Computed values

crystal	space group	case	functional	result
Co5NiAl6(100) slab	P2/m, #10	12.0 Å thick film	HSE06	vacuum work function 4.93 eV
LaIrSb(10-10) slab	P-62m, #189	19.4 Å thick film	optB88-vdW	mean density of states in a window of roughly ±0.2 eV centred on E_F 0.499 states/eV per atom
Hf4RhCu(101) slab	P4/mmm, #123	12.2 Å thick film	r²SCAN+SOC	vacuum work function 3.20 eV
Fe3GaAl(10-11) slab	R-3m, #166	16.7 Å thick film	PBEsol	vacuum work function 4.38 eV
WTi3O8	Immm	-	HSE06	mean density of states in a window of roughly ±0.4 eV centred on E_F 0.154 states/eV per atom; spin polarization near the Fermi level 94.13 %; maximum spin magnetic moment on a single atom 0.700 Bohr magnetons
YbIn3(111) slab	Pm-3m, #221	13.2 Å thick film	r²SCAN	E_surf 0.76 J/m²
lithium superoxide(001) slab	Pa-3, #205	9.6 Å thick film	BEEF-vdW	vacuum work function 6.06 eV
NbMoSSe3	Pmm2, #25	arsenic incorporated on the sulfur sublattice, sublattice concentration 1/4	LDA	mean density of states in a window of roughly ±0.4 eV centred on E_F 0.575 states/eV per atom